DFT results

DyHoGeCl₂ (space group P3m1, No. 156)
functional: r2SCAN+rVV10
me* (∥ ab): 0.21 m_e
electron effective mass me* along the c direction: 0.95 m_e

RhIr (space group C2/m)
functional: r2SCAN
average Bader charge of Rh: 0.10 e
average Bader charge of Ir: -0.10 e